Simulation summary

| Formula | Space group | System | Method | Remark | Result |
|---|---|---|---|---|---|
| Cu1 Ga1 Te4 Zn2 | I$\bar{4}$2m, #121 | Bi$_{\mathrm{Te}}$, 1 out of 16 | PBEsol+D3(BJ) | doubtful: it includes the strain energy of another functional's geometry | substitutional energy 1.46 eV |
| Ga1 La3 Mn1 Se7 | P6$_{3}$, #173 | - | DFT-LDA | not the ground state | largest local magnetic moment (spin contribution) 4.563 μ_B |
| Co2 Sc5(110) surface | C2/c, #15 | 10.8 Å thick film | GGA-PBEsol | - | theoretical energy band gap 0.00 eV |
| Pt7 Ti1(100) surface | I4/mmm, #139 | 3.9 Å thick film | r²SCAN | - | avg. NN distance r$_{NN}$ 2.628 angstrom; height difference between the highest and lowest nuclei in the film 2.014 angstrom; min. internuclear distance 2.553 angstrom |
| Zr3Ni4Bi2Sb2 | I-42m | - | HSE | - | a-axis lattice constant 6.092 angstrom; c-axis length 12.16 angstrom; calculated density 8.611 g/cm³; avg. NN distance r$_{NN}$ 2.607 angstrom; average distance between Bi and its 8 nearest neighbours 2.868 angstrom |
| Co1 Sc5(110) surface | C2/m, #12 | 12.4 Å thick film | HSEsol | - | mean density of states in a window of roughly ±0.2 eV centred on E$_{F}$ 0.837 states/eV per atom |
| H2 Ra2 Te1(101) surface | I4/mmm, #139 | 8.5 Å thick film | TASK | doubtful | theoretical direct band gap 2.483 eV |
| BiSbSSe2 | P2/m | - | r2SCAN+D3(BJ) | - | theoretical energy band gap 0.33 eV |